Calculated properties

1. Ge3Si5 (Cm): r2SCAN volume per atom 21.0 Å^3/atom
2. Cu2InAlO4 (C2/m), +1% biaxial strain in the (001) plane, other dimensions held: PBEsol computed smallest valence-to-conduction band gap at the same k-point 1.026 eV